At the r²SCAN level, In_Ge in chalcopyrite zinc germanium arsenide (1/10 substitution) shows a lattice parameter a of 5.683 Å, a lattice parameter c of 11.26 Å, a doped-site bond distance d_avg, averaged over the 4 nearest neighbours of 2.595 Å and a volume change per atom of 1.021 %. According to MGGAC, the (101̄1) surface plane of Ag2 Pt1 in P3̄m1 (thickness t = 4.6 Å) has a DOS within ~0.2 eV of EF of 0.443 states/eV per atom. At the HSE06 level, the (100) surface of TaNb2Ru5 in Pbam (8.1 Å film) shows a work function φ of 4.11 eV. According to LDA, the (100) surface plane of Al3 Cu1 Ru2 in P4/nmm (thickness t = 4.2 Å) has a DOS within ~0.2 eV of EF of 0.702 states/eV per atom. At the r2SCAN+D3(BJ)-ATM level, Va_P[0] (next to 3 Al and 1 In) in Al1 As2 In2 P1 in P3m1 (periodic cell with 48 atoms) (remark: doubtful: the moment doesn't fit the electron count, so bands are partly filled on this k-mesh) shows a net spin magnetization integrated over the cell of 0.778 μ_B and a largest atomic spin magnetic moment of 0.071 μ_B. According to r²SCAN, the (100) surface of Sr2Ti2As2OF2 in I4/mmm (8.0 Å film) has an EA of 2.46 eV. According to r2SCAN+rVV10, YScSb2 in Pmmn has a DOS within ~0.2 eV of EF of 0.118 states/eV per atom. According to vdW-DF3-opt2, the (110) surface plane of In2 N5 Sc2 Y1 in I4/mmm (thickness t = 7.0 Å) has a VBM depth below vacuum of 4.06 eV. At the r²SCAN level, Au2 In1 Sb1 in P4/mmm shows a lattice parameter a of 4.011 Å, a lattice parameter c of 5.723 Å, a density of 11.37 g/cc, a mean NN distance of 2.836 Å and a separation of the closest pair of atoms of 2.836 Å. At the r²SCAN level, Co_Sn[0] in Al3 Co1 Sn2 Zr3 in P31m (supercell size: 27 atoms, reference: pure elements) shows a defect formation enthalpy ΔHf of 0.36 eV. According to r²SCAN, Se_S[0] in a sheet of ordered In₀.₇₅Ga₀.₂₅Se₀.₇₅S₀.₂₅ (periodic cell with 32 atoms) (remark: doubtful) has a VBM depth below vacuum of 6.28 eV. At the PBEsol level, the (010) surface plane of Ag1 Ca1 Sb1 in Pnma (thickness t = 6.8 Å) shows a calculated band gap Eg of 0.38 eV. According to PBEsol, a (100) film of Ca2Au2Zn (about 11 Å thick (on the ordered crystal's own axes)) (remark: doubtful) has a DOS within ~0.2 eV of EF of 0.451 states/eV per atom. According to OFR2, P1 Pd6 S7 Y2 in Cm (dopants on nearby sites) has a DOS within ~0.4 eV of EF of 0.252 states/eV per atom. According to PET-OMAD-S (machine-learned potential), a neutral La-on-Mg antisite in MgLaCuGa in F-43m (32-atom cell, from the pure elements) has a defect formation enthalpy ΔHf of -0.44 eV. Experiment gives Ga0.75Al0.25N (alloy, amorphous) an optical gap of 4.1 eV (film, from transmission cutoff near 300 nm, UV-visible transmission). According to HSE06, ordered Ga₀.₇₅Al₀.₂₅N in R3m has a calculated widest gap in the density of states around EF of 3.441 eV and a calculated energy separation between the highest filled and lowest empty states of 3.441 eV. At the HSEsol level, La_Y (next to 3 S and 3 Se) in C1 S4 Se3 Y8 in R3̄m (1/16 substitution) shows a DOS within ~0.4 eV of EF of 0.290 states/eV per atom. At the MACE-MPA-0 (machine-learned potential) level, a neutral H interstitial in BaCo2Ga9 in P6/mmm (24-atom cell, from the pure elements) shows a defect formation enthalpy ΔHf of 0.32 eV. According to vdW-DF2, the (001) surface plane of Ba1 Si1 Te3 in P1̄ (thickness t = 7.9 Å) (remark: doubtful: it includes the strain energy of another functional's geometry) has a surface energy of 0.25 J/m2. According to PBEsol+DMFT, a (100)-cut slab of Fe1 Ge1 Rh2 (slab thickness of about 8 Å, indexed in the ordered cell, Fe atoms nearest the surface replaced with Mn) has a largest persistent d-electron local moment in the paramagnet of 4.080 μ_B and an instantaneous d-shell moment (maximum over sites) of 4.157 μ_B. According to WC, Pb7Ga2 in P-31m has a DOS within ~0.4 eV of EF of 0.488 states/eV per atom. At the HSE06 level, the (0001) surface plane of In1 Mg2 Ru1 in P6₃/mmc (thickness t = 12.5 Å) shows a calculated band gap Eg of 0.00 eV. According to PET-OMat-S (machine-learned potential), a neutral Si vacancy (site 5 of 7) in Ge2Si7C in R3m (30-atom cell, from the pure elements) has a defect formation enthalpy ΔHf of 1.17 eV. At the HSE06 level, Nb1 Ta1 W3 in Fmm2 shows a volume of 16.5 Å³/atom.